rhombohedral InGa$_3$Sb$_2$As$_2$ (R3m) / r2SCAN meta-GGA / density of states within about 0.2 eV of the Fermi level: 0.023 states/eV per atom
hexagonal VCrIr$_3$Mn$_3$ (P-6m2), +2% uniaxial strain parallel to [11-20] / DFT (PBEsol) / density of states within about 0.2 eV of the Fermi level: 1.322 states/eV per atom / energy relative to the unstrained cell: 6.171 meV/atom / uniaxial stress, positive in tension: 7.674 GPa
tetragonal AlMo$_7$ (P4/mmm) / DFT (PBEsol) / density of states within about 0.2 eV of the Fermi level: 0.743 states/eV per atom / shear modulus (Hill average): 104.0 GPa / Young's modulus (Hill average): 274.1 GPa / elastic constant C11: 394.7 GPa / elastic constant C12: 177.2 GPa / elastic constant C13: 185.1 GPa
hexagonal AlZr$_4$InC$_2$ (P-6m2) / HSE06 hybrid DFT / density of states within about 0.2 eV of the Fermi level: 0.235 states/eV per atom
SrLi2Al3 (P6/mmm) / HSE06 hybrid DFT / density of states within about 0.2 eV of the Fermi level: 0.330 states/eV per atom
tetragonal CoRh$_2$Ni (I-4m2) / rMS-RPBEl / density of states within about 0.2 eV of the Fermi level: 1.413 states/eV per atom / mean Fermi velocity: 2.387 10⁵ m/s / spin polarisation near the Fermi level: -2.13 % / largest spin moment on one atom: 2.015 μB
tetragonal ordered W$_{0.375}$Mo$_{0.625}$ (P-4m2), lattice fixed to that of Ta$_3$Mo$_5$ / DFT-LDA (remark: doubtful: the average over energy may be far from the value at the Fermi level itself, and can even change the other way) / density of states within about 0.2 eV of the Fermi level: 0.599 states/eV per atom
rhombohedral WAu$_4$ (R-3m) / AM05 / density of states within about 0.2 eV of the Fermi level: 0.507 states/eV per atom
orthorhombic NbRuIrCo (Pmmm), +1.6% (001) biaxial strain / HSE03+SOC / density of states within about 0.2 eV of the Fermi level: 0.532 states/eV per atom / mean Fermi velocity: 5.220 10⁵ m/s / energy relative to the unstrained cell: 11.06 meV/atom / mean in-plane stress, positive in tension: 7.831 GPa
cubic Ni$_4$N, ε$_{biax}$ = +2.4% in the (001) plane, all other strains zero / HSE06 hybrid DFT (remark: doubtful: the cells may be in different spin or electronic states, so their differences needn't come from the stated change) / density of states within about 0.2 eV of the Fermi level: 0.257 states/eV per atom / spin polarisation near the Fermi level: -14.66 % / largest spin moment on one atom: 1.022 μB / energy relative to the unstrained cell: -92.95 meV/atom
IrCu2 (C2/m) / DFT-LDA / density of states within about 0.2 eV of the Fermi level: 1.139 states/eV per atom
tetragonal Mn$_4$Fe$_2$GeSi (P-4m2), at a pressure of 16 GPa / AM05 (remark: doubtful) / density of states within about 0.2 eV of the Fermi level: 0.424 states/eV per atom / spin polarisation near the Fermi level: 61.37 % / largest spin moment on one atom: 2.333 μB
tetragonal Bi$_2$N (I4$_1$/amd) / r2SCAN+rVV10 / density of states within about 0.2 eV of the Fermi level: 0.344 states/eV per atom
ScZnGaAl (Pmmm) / r2SCAN+SOC / density of states within about 0.2 eV of the Fermi level: 0.280 states/eV per atom / mean Fermi velocity: 8.134 10⁵ m/s
rhombohedral Pt$_2$NiAl$_3$ (R3m), -0.5% (11-20) biaxial strain / mBEEF / density of states within about 0.2 eV of the Fermi level: 0.465 states/eV per atom
YTaN2 (P63/mmc), on the lattice of ScTaN2 / HSE06 hybrid DFT / density of states within about 0.2 eV of the Fermi level: 0.018 states/eV per atom
TiTaSi2 (P2/m), on the lattice of TiTaAl2 / SG4 / density of states within about 0.2 eV of the Fermi level: 0.814 states/eV per atom / mean Fermi velocity: 4.064 10⁵ m/s
tetragonal RuS$_2$ (P4$_2$/mnm) / GAM / density of states within about 0.2 eV of the Fermi level: 0.449 states/eV per atom
trigonal HgGaBr (P3m1), lattice fixed to that of HgGaCl / vdW-DF-cx / density of states within about 0.2 eV of the Fermi level: 0.074 states/eV per atom
tetragonal ordered Cd$_{0.5}$Mg$_{0.5}$Se (P4/mmm) / DFT (PBEsol) / density of states within about 0.2 eV of the Fermi level: 0.166 states/eV per atom / mean Fermi velocity: 3.324 10⁵ m/s
orthorhombic Sn$_3$CdO$_4$ (Amm2), lattice fixed to that of Sn$_3$ZnO$_4$ / vdW-DF3-opt2 / density of states within about 0.2 eV of the Fermi level: 0.049 states/eV per atom
NbRuNiAl (I-4m2), at 8 GPa / HSE06 hybrid DFT / density of states within about 0.2 eV of the Fermi level: 0.107 states/eV per atom
rhombohedral AlLaAg$_2$ (R-3m) / DFT (PBEsol) / density of states within about 0.2 eV of the Fermi level: 0.557 states/eV per atom / mean Fermi velocity: 4.858 10⁵ m/s / shear modulus (Hill average): 24.42 GPa / Young's modulus (Hill average): 65.48 GPa / elastic constant C11: 129.3 GPa / elastic constant C12: 60.15 GPa
tetragonal TaNb$_6$Pd (I4/mmm) / TM / density of states within about 0.2 eV of the Fermi level: 0.809 states/eV per atom
MgZn2Al3 (Cmmm) / DFT (PBEsol) / density of states within about 0.2 eV of the Fermi level: 0.361 states/eV per atom / shear modulus (Hill average): 32.82 GPa / Young's modulus (Hill average): 85.62 GPa / Poisson's ratio (Hill average): 0.305 / longitudinal speed of sound in a polycrystal: 5.409 km/s / transverse speed of sound in a polycrystal: 2.867 km/s
rhombohedral Cu$_2$Ge$_2$STe$_3$ (R3m) / r2SCAN meta-GGA (remark: doubtful) / density of states within about 0.2 eV of the Fermi level: 0.506 states/eV per atom
Fe5Ir (C2/m) / mBEEF / density of states within about 0.2 eV of the Fermi level: 0.578 states/eV per atom / spin polarisation near the Fermi level: -9.69 % / largest spin moment on one atom: 2.845 μB
tetragonal ScNb$_2$Mn$_3$ (P4/mmm) / r2SCAN meta-GGA (remark: doubtful: the run may have ended in a false, metastable or unconverged electronic or spin state) / density of states within about 0.2 eV of the Fermi level: 0.685 states/eV per atom / spin polarisation near the Fermi level: -63.94 % / largest spin moment on one atom: 2.787 μB
Nb2WCN2 (Amm2) / optB88-vdW / density of states within about 0.2 eV of the Fermi level: 0.181 states/eV per atom
tetragonal Zr$_2$AgCu (P4mm), lattice fixed to that of Ti$_2$AgCu / r2SCAN meta-GGA / density of states within about 0.2 eV of the Fermi level: 0.483 states/eV per atom / mean Fermi velocity: 5.598 10⁵ m/s / Drude plasma energy (mean over directions): 5.443 eV / Drude plasma energy (in the basal plane): 5.529 eV / Drude plasma energy (along c): 5.269 eV / resistivity times mean free path, ρλ (mean over directions): 10.43 10⁻¹⁶ Ω m²
cubic RuAgZnSn (F-43m) / optB88-vdW / density of states within about 0.2 eV of the Fermi level: 0.615 states/eV per atom / mean Fermi velocity: 5.571 10⁵ m/s
hexagonal Co$_3$N / r2SCAN meta-GGA / density of states within about 0.2 eV of the Fermi level: 0.936 states/eV per atom / spin polarisation near the Fermi level: -68.98 % / largest spin moment on one atom: 1.312 μB